Computed values

Crystal, Case, Theory, Remark, Initial-state O 1s binding-energy shift (relative to its element's mean in the defect-free film) [eV], Initial-state O 1s binding-energy shift (relative to the same atom without the defect) [eV]
"gallium zinc oxide (amorphous, 1 Ga per 2 Zn)", "O atom (bonded to 4 Zn; 3.25 Å from the defect) at an O vacancy (charge +2; the missing O was bonded to 4 Zn; nearest metals Zn at 1.9 Å, Zn at 2.1 Å, Zn at 2.4 Å, Zn at 3.0 Å and Zn at 3.3 Å)", DFT-r2SCAN, "not checked against measurements; a learned potential made the glass; without the cell's charged background, about 0.2 eV higher per unit of positive charge; with the core hole its sign may differ", 0.63, -0.18
a-InGaZnO (In:Ga:Zn = 1:4:1), "O atom (bonded to 1 In, 1 Ga and 1 Zn; 3.15 Å from the defect) at interstitial H (charge -1; as H on metal; nearest metals Ga at 1.6 Å, Zn at 2.7 Å, Ga at 3.1 Å, Ga at 3.2 Å and Zn at 3.3 Å)", DFT-r2SCAN, "not checked against measurements; a learned potential made the glass; usually not the lowest form at this charge; without the cell's charged background, about 0.2 eV higher per unit of positive charge; with the core hole its sign may differ", 0.02, -0.02
"gallium zinc oxide (amorphous, 5 Ga per 1 Zn)", "O atom (bonded to 3 Ga; to 3 Ga and 1 Zn without the defect; 3.09 Å from the defect) at an O vacancy (charge +2; the missing O was bonded to 2 Ga and 1 Zn; nearest metals Zn at 2.2 Å, Ga at 2.4 Å, Ga at 2.9 Å, Zn at 3.3 Å and Ga at 3.3 Å)", DFT-r2SCAN, "not checked against measurements; a learned potential made the glass; includes a lasting rearrangement of the glass; without the cell's charged background, about 0.2 eV higher per unit of positive charge; with the core hole its sign may differ", 0.32, -0.15
"indium gallium oxide (amorphous, 1 In per 2 Ga)", "O atom (bonded to 1 In and 2 Ga; to 2 In and 1 Ga without the defect; 1.58 Å from the defect) at an O vacancy (charge +2; the missing O was bonded to 1 In and 3 Ga; nearest metals Ga at 1.8 Å, Ga at 2.3 Å, In at 2.8 Å, Ga at 3.2 Å and Ga at 3.5 Å)", DFT-r2SCAN, "not checked against measurements; a learned potential made the glass; without the cell's charged background, about 0.2 eV higher per unit of positive charge; with the core hole its sign may differ", 0.26, 0.28
"indium zinc oxide (amorphous, 5 In per 1 Zn)", "O atom (bonded to 2 In and 2 Zn; 3.44 Å from the defect) at an O vacancy holding one H (charge +1; as H on metal; the missing O was bonded to 2 In and 1 Zn; nearest metals Zn at 1.9 Å, In at 2.2 Å, In at 2.5 Å, Zn at 3.2 Å and In at 3.2 Å)", DFT-r2SCAN, "not checked against measurements; a learned potential made the glass; without the cell's charged background, about 0.2 eV higher per unit of positive charge; with the core hole its sign may differ", 0.16, 0.06
a-InGaZnO (In:Ga:Zn = 3:2:1), "O atom (bonded to 1 In, 1 Ga and 1 Zn; to 1 In, 1 Ga and 2 Zn without the defect; 1.85 Å from the defect) at interstitial H (charge +1; as a hydroxyl; nearest metals Zn at 2.4 Å, In at 2.6 Å, Zn at 2.8 Å, Ga at 3.2 Å and Ga at 3.4 Å)", DFT-r2SCAN, "not checked against measurements; a learned potential made the glass; without the cell's charged background, about 0.2 eV higher per unit of positive charge; with the core hole its sign may differ", -0.07, -0.30
a-InGaZnO (In:Ga:Zn = 1:1:4), "O atom (bonded to 4 Zn; 2.96 Å from the defect) at interstitial H (charge +1; as a hydroxyl; nearest metals Zn at 2.3 Å, Ga at 2.4 Å, Zn at 2.5 Å, Ga at 2.6 Å and Zn at 3.1 Å)", DFT-r2SCAN, "not checked against measurements; a learned potential made the glass; includes a lasting rearrangement of the glass; without the cell's charged background, about 0.2 eV higher per unit of positive charge; with the core hole its sign may differ", 0.07, 0.07
"InGaZnO4 (amorphous, low density, 5.24 g/cm³)", "O atom (bonded to 3 In; 3.97 Å from the defect) at an O vacancy with one H 2.5 Å away (charge -1; as H on metal; the missing O was bonded to 1 In and 2 Zn; the metals nearest to the vacant site are Zn at 1.2 Å, In at 1.9 Å, Zn at 2.8 Å, Ga at 3.1 Å and Ga at 3.4 Å)", DFT-r2SCAN, "not checked against measurements; a learned potential made the glass; metals trap two of the electrons, and in HSE06 such forms are almost never as stable as charge +1; without the cell's charged background, about 0.2 eV higher per unit of positive charge; with the core hole its sign may differ", -0.60, -0.11
"indium zinc oxide (amorphous, 2 In per 1 Zn)", "O atom (bonded to 4 In; 2.93 Å from the defect) at an O vacancy holding two H (charge +2; as one H on metal and a hydroxyl; the missing O was bonded to 4 In; nearest metals In at 1.9 Å, In at 2.4 Å, In at 2.5 Å, In at 2.9 Å and Zn at 3.5 Å)", DFT-r2SCAN, "not checked against measurements; a learned potential made the glass; without the cell's charged background, about 0.2 eV higher per unit of positive charge; with the core hole its sign may differ", 0.47, 0.35
a-InGaZnO (In:Ga:Zn = 1:3:6), "O atom (bonded to 2 Ga and 1 Zn; 3.80 Å from the defect) at an O vacancy holding one H (charge -1; as H on metal; the missing O was bonded to 1 In, 1 Ga and 2 Zn; nearest metals Zn at 1.9 Å, Zn at 2.0 Å, Ga at 2.0 Å, In at 2.2 Å and Zn at 2.8 Å)", DFT-r2SCAN, "not checked against measurements; a learned potential made the glass; it may ionize in a larger cell; metals trap two of the electrons, and in HSE06 such forms are almost never as stable as charge +1; without the cell's charged background, about 0.2 eV higher per unit of positive charge; with the core hole its sign may differ", 0.08, 0.06
amorphous In-Ga-Zn oxide (In:Ga:Zn = 2:1:1), "O atom (bonded to 4 In; 3.50 Å from the defect) at an O vacancy (charge 0; the missing O was bonded to 1 In and 2 Ga; nearest metals Ga at 1.1 Å, Ga at 1.7 Å, In at 2.6 Å, In at 3.0 Å and Zn at 3.3 Å)", DFT-r2SCAN, not checked against measurements; a learned potential made the glass; with the core hole its sign may differ, 0.23, -0.03
a-InGaZnO (In:Ga:Zn = 2:1:3), "O atom (bonded to 1 In, 1 Ga and 1 Zn; 3.07 Å from the defect) at an O vacancy holding two H (charge 0; as two H on metals; the missing O was bonded to 1 Ga and 3 Zn; nearest metals Zn at 1.9 Å, Zn at 2.0 Å, Zn at 2.5 Å, Ga at 3.2 Å and Zn at 3.3 Å)", DFT-r2SCAN, not checked against measurements; a learned potential made the glass; with the core hole its sign may differ, 0.06, -0.04
a-InGaZnO (In:Ga:Zn = 2:3:1), "O atom (bonded to 3 In and 1 Ga; 2.72 Å from the defect) at an O vacancy (charge 0; the missing O was bonded to 2 In and 2 Ga; nearest metals Ga at 1.6 Å, In at 2.0 Å, In at 2.2 Å, Ga at 2.2 Å and Zn at 3.5 Å)", DFT-r2SCAN, not checked against measurements; a learned potential made the glass; with the core hole its sign may differ, 0.08, 0.23
a-InGaZnO (In:Ga:Zn = 3:1:1), "O atom (bonded to 3 In; 3.29 Å from the defect) at an O vacancy holding one H (charge +1; as H on metal; the missing O was bonded to 1 In and 2 Ga; nearest metals Ga at 1.9 Å, Ga at 2.2 Å, In at 2.8 Å, In at 3.4 Å and In at 3.5 Å)", DFT-r2SCAN, "not checked against measurements; a learned potential made the glass; without the cell's charged background, about 0.2 eV higher per unit of positive charge; with the core hole its sign may differ", -0.18, 0.02
amorphous In-Ga-Zn oxide (In:Ga:Zn = 1:2:1), "O atom (bonded to 1 In, 1 Ga and 1 Zn; 3.68 Å from the defect) at interstitial H (charge -1; as a hydroxyl; nearest metals Zn at 2.5 Å, Ga at 2.5 Å, Ga at 2.6 Å, Zn at 2.9 Å and Ga at 3.1 Å)", DFT-r2SCAN, "not checked against measurements; a learned potential made the glass; it may ionize in a larger cell; metals trap two of the electrons, and in HSE06 such forms are almost never as stable as charge +1; includes a lasting rearrangement of the glass; without the cell's charged background, about 0.2 eV higher per unit of positive charge; with the core hole its sign may differ", -0.12, -0.18
"indium zinc oxide (amorphous, 1 In per 2 Zn)", "O atom (bonded to 1 In and 3 Zn; 2.93 Å from the defect) at interstitial H (charge -1; as a hydroxyl; nearest metals Zn at 2.7 Å, In at 2.7 Å, Zn at 2.8 Å, Zn at 3.1 Å and Zn at 3.1 Å)", DFT-r2SCAN, "not checked against measurements; a learned potential made the glass; it may ionize in a larger cell; metals trap two of the electrons, and in HSE06 such forms are almost never as stable as charge +1; includes a lasting rearrangement of the glass; without the cell's charged background, about 0.2 eV higher per unit of positive charge; with the core hole its sign may differ", 0.15, -0.07
"gallium zinc oxide (amorphous, 1 Ga per 1 Zn)", "O atom (bonded to 1 Ga and 2 Zn; 3.08 Å from the defect) at interstitial H (charge -1; as H on metal; nearest metals Zn at 1.7 Å, Zn at 1.7 Å, Zn at 3.2 Å, Ga at 3.3 Å and Ga at 3.3 Å)", DFT-r2SCAN, "not checked against measurements; a learned potential made the glass; usually not the lowest form at this charge; without the cell's charged background, about 0.2 eV higher per unit of positive charge; with the core hole its sign may differ", -0.36, 0.14
a-InGaZnO (In:Ga:Zn = 2:1:2), "O atom (bonded to 1 In, 1 Ga and 2 Zn; 2.72 Å from the defect) at interstitial H (charge -1; as H on metal; nearest metals Zn at 1.7 Å, Ga at 2.0 Å, Zn at 2.0 Å, Ga at 3.1 Å and Zn at 3.2 Å)", DFT-r2SCAN, "not checked against measurements; a learned potential made the glass; usually not the lowest form at this charge; without the cell's charged background, about 0.2 eV higher per unit of positive charge; with the core hole its sign may differ", 0.43, 0.05
"indium gallium oxide (amorphous, 1 In per 5 Ga)", "O atom (bonded to 3 Ga; 1.71 Å from the defect) at interstitial H (charge +1; as a hydroxyl; nearest metals Ga at 2.2 Å, Ga at 2.5 Å, In at 2.6 Å, Ga at 2.8 Å and Ga at 3.0 Å)", DFT-r2SCAN, "not checked against measurements; a learned potential made the glass; without the cell's charged background, about 0.2 eV higher per unit of positive charge; with the core hole its sign may differ", 1.17, 0.35
amorphous Ga-Zn oxide (Ga:Zn = 1:5), "O atom (bonded to 1 Ga and 3 Zn; 2.71 Å from the defect) at an O vacancy holding one H (charge +1; as H on metal; the missing O was bonded to 1 Ga and 2 Zn; nearest metals Zn at 1.7 Å, Zn at 1.9 Å, Ga at 2.4 Å, Zn at 2.8 Å and Zn at 2.8 Å)", DFT-r2SCAN, "not checked against measurements; a learned potential made the glass; without the cell's charged background, about 0.2 eV higher per unit of positive charge; with the core hole its sign may differ", 0.11, 0.28
"indium gallium oxide (amorphous, 2 In per 1 Ga)", "O atom (bonded to 2 In and 1 Ga; 3.48 Å from the defect) at an O vacancy holding one H (charge +1; as H on metal; the missing O was bonded to 2 In and 1 Ga; nearest metals Ga at 2.0 Å, In at 2.1 Å, In at 2.2 Å, In at 3.4 Å and In at 3.6 Å)", DFT-r2SCAN, "not checked against measurements; a learned potential made the glass; includes a lasting rearrangement of the glass; without the cell's charged background, about 0.2 eV higher per unit of positive charge; with the core hole its sign may differ", -0.01, 0.07
a-InGaZnO (In:Ga:Zn = 4:1:1), "O atom (bonded to 2 In and 1 Ga; 2.73 Å from the defect) at interstitial H (charge +1; as a hydroxyl; nearest metals Zn at 2.5 Å, In at 2.6 Å, In at 2.6 Å, In at 3.3 Å and Zn at 3.4 Å)", DFT-r2SCAN, "not checked against measurements; a learned potential made the glass; without the cell's charged background, about 0.2 eV higher per unit of positive charge; with the core hole its sign may differ", -0.17, -0.09
a-InGaZnO (In:Ga:Zn = 5:1:6), "O atom (bonded to 2 In and 2 Zn; 3.03 Å from the defect) at an O vacancy holding one H (charge -1; as H on metal; the missing O was bonded to 3 In and 1 Zn; nearest metals Zn at 1.7 Å, In at 1.9 Å, In at 2.7 Å, Zn at 3.1 Å and In at 3.2 Å)", DFT-r2SCAN, "not checked against measurements; a learned potential made the glass; metals trap two of the electrons, and in HSE06 such forms are almost never as stable as charge +1; without the cell's charged background, about 0.2 eV higher per unit of positive charge; with the core hole its sign may differ", -0.08, -0.21
a-InGaZnO (In:Ga:Zn = 3:1:2), "O atom (bonded to 1 In and 2 Ga; 4.00 Å from the defect) at an O vacancy (charge 0; the missing O was bonded to 3 In; nearest metals In at 1.9 Å, In at 1.9 Å, In at 2.3 Å, Zn at 3.5 Å and Zn at 3.5 Å)", DFT-r2SCAN, not checked against measurements; a learned potential made the glass; with the core hole its sign may differ, 0.70, -0.04